When PrClF₂ in P3̄m1 is calculated with r2SCAN+rVV10, the V/N is 18.1 Å^3/atom.
When Ta₄Cd₃HgO₁₄ in R3̄m is calculated with DFT-HSE06, the V/N is 12.8 Å^3/atom.
When TiCu₂F₆ in P4₂/mnm is calculated with DFT-r2SCAN, the V/N is 12.3 Å^3/atom.
We ran r2SCAN+U+rVV10 on SnCu₆O₈ in Fm3̄m and found that its V/N is 12.7 Å^3/atom.